Simulation summary

When hydrocyanic acid (HCN) (space group Imm2, #44) is calculated with BSE on r2SCAN, the linear dichroism at the N 1s absorption edge is 15.867 Mb and the redshift of the first nitrogen K-edge peak from the conduction band onset by the Bethe-Salpeter equation is 6.3 eV. When (NO2)BF4 (space group R3m) is calculated with BSE on r2SCAN, the linear dichroism at the N 1s absorption edge is 23.338 Mb and the redshift of the first nitrogen K-edge peak from the conduction band onset by the Bethe-Salpeter equation is 9.9 eV. When nitrosonium hexafluorophosphate ((NO)(PF6)) (space group R3, #146) is calculated with BSE on r2SCAN, the linear dichroism at the N 1s absorption edge is 26.082 Mb and the redshift of the first nitrogen K-edge peak from the conduction band onset by the Bethe-Salpeter equation is 9.3 eV. We ran BSE on r2SCAN on BrF8N (space group I-4, #82) and found that its linear dichroism at the N 1s absorption edge is 0.310 Mb and its redshift of the first nitrogen K-edge peak from the conduction band onset by the Bethe-Salpeter equation is 8.0 eV. When F6NO2P (space group C2/m, #12) is calculated with BSE on r2SCAN, the linear dichroism at the N 1s absorption edge is 23.101 Mb and the redshift of the first nitrogen K-edge peak from the conduction band onset by the Bethe-Salpeter equation is 9.6 eV. When FH3N (space group R-3m, #166) is calculated with BSE on r2SCAN, the linear dichroism at the N 1s absorption edge is 16.563 Mb and the redshift of the first nitrogen K-edge peak from the conduction band onset by the Bethe-Salpeter equation is 4.9 eV. We ran BSE on r2SCAN on F6HN (space group I-4m2, #119) and found that its linear dichroism at the N 1s absorption edge is 1.758 Mb and its redshift of the first nitrogen K-edge peak from the conduction band onset by the Bethe-Salpeter equation is 7.7 eV. When F6H3N (space group R-3, #148) is calculated with BSE on r2SCAN, the linear dichroism at the N 1s absorption edge is 16.263 Mb and the redshift of the first nitrogen K-edge peak from the conduction band onset by the Bethe-Salpeter equation is 9.6 eV. We ran BSE on r2SCAN on nitric acid monohydrate ((H3O)NO3) (space group R3, #146) and found that its linear dichroism at the N 1s absorption edge is 21.876 Mb and its redshift of the first nitrogen K-edge peak from the conduction band onset by the Bethe-Salpeter equation is 7.1 eV.